Compound & System & Theory & ∠(Cl–Ta–O)_max [°] \\
\hline
gaseous TaCl4(OCH2CF3)⁻ & doublet, anion of: tetrachloro(2,2,2-trifluoroethoxo)tantalum & ωB97X-D3(BJ) & 124 \\